Calculated properties

* iron tantalum telluride (FeTaTe3) [P2_1/m]: r2SCAN+D3(BJ)+SOC magnetic moment 0.46 μB per atom
* intermetallic CrSn4 [Im-3m], on the lattice of CrAl4: LAK magnetic moment 0.43 μB per atom